Computed values

With r²SCAN, we obtain for Cs2RbSrSiS4I [P2_1/c, No. 14] a net moment of 0.00 μB/atom.
With r²SCAN+rVV10, we obtain for Na2AuAs [Cmcm, No. 63] a net moment of 0.00 μB/atom.
With r²SCAN+rVV10, we obtain for LaZnPO [P4/nmm, No. 129] a net moment of 0.00 μB/atom.
With r²SCAN, we obtain for CaAu4Zn2 [I4/mmm, No. 139] a net moment of 0.00 μB/atom.